crystal & symmetry & case & functional & lowest zone-center optical phonon frequency (negative if imaginary) [cm^-1] \\
\hline
arsenous chloride & #148 & pressurized to 6 GPa & HSE06+D3 & 78.83 \\